Simulation summary

Formula & Symmetry & System & Functional & Remark & Substitution energy [eV] \\
\hline
D019 Ni3Sn & - & Ga substituting for Sn (GaSn), 1 of 6 replaced & HSE06 & doubtful: it includes the strain energy of another functional's geometry & -0.21 \\
orthorhombic calcium titanium trioxide & - & Bi substituting for Ti (BiTi), 1 of 8 replaced & TM & doubtful: it includes the strain energy of another functional's geometry & 7.96 \\
GdMnSi & P4/nmm & Sb substituting for Si, 1 in 8 & HSE06 & doubtful: it includes the strain energy of another functional's geometry & -0.39 \\
BaAuGe & P63/mmc & In substituting for Au, 1 in 8 & TM & doubtful: it includes the strain energy of another functional's geometry & -0.10 \\
bcc elemental chromium & - & Sb at a substitutional site (SbCr), 1 of 32 replaced & PET-OMat-S (machine-learned potential) & - & 1.47 \\
TaNb2MoS8 & No. 1 & Sb substituting for Nb (SbNb) (site 2 of 2), 1 of 4 replaced & MS-PBEl & doubtful: it includes the strain energy of another functional's geometry & 4.84 \\
La2MnCo3As4 & P-4m2 & P substituting for As (site 2 of 3), 1 in 16 & PBEsol & not the ground state & -0.65 \\
Pt2SSeTe2 & No. 164 & As substituting for S (AsS), 1 of 6 replaced & LDA & doubtful: it includes the strain energy of another functional's geometry & 0.28 \\
cristobalite-type germanium(IV) oxide & No. 92 & Sn substituting for Ge (SnGe), 1 of 8 replaced & LDA & - & 1.33 \\
SrHfO3 & Pnma & Ca substituting for Hf, 1 in 8 & r2SCAN+rVV10 & - & 8.33 \\
Rh3Cu & No. 139 & Li substituting for Cu (LiCu), 1 of 8 replaced & HSE06 & - & -0.52 \\
In4P3As & No. 24 & Ge substituting for As (GeAs), 1 of 4 replaced & MACE-MPA-0 (machine-learned potential) & - & 0.81 \\
alpha-trizinc divanadate & - & Fe substituting for vanadium (Fe_V), 1 of 4 replaced & mBEEF & doubtful: it includes the strain energy of another functional's geometry & 5.78 \\
Ga2Se2Te & No. 109 & Ni substituting for Ga (NiGa), 1 of 16 replaced & r2SCAN & - & 1.99 \\
TaVAl6 & No. 123 & Hf substituting for Ta (Hf_Ta), 1 of 4 replaced & PBEsol & - & -0.20 \\
Mg2ScNbO6 & No. 146 & Hf substituting for Nb (HfNb), 1 of 4 replaced & vdW-DF-C09 & doubtful: it includes the strain energy of another functional's geometry & 0.44 \\